niccolite (nickel arsenide) by r²SCAN+rVV10 => density of states within about 0.2 eV of the Fermi level 0.525 states/eV per atom, mean Fermi velocity 5.771 10⁵ m/s
CdI2-type ferrous bromide, two-dimensional crystal, layer count 2 by rVV10 => density of states within about 0.2 eV of the Fermi level 0.986 states/eV per atom, spin polarisation near the Fermi level -100 %, largest spin moment on one atom 3.468 μB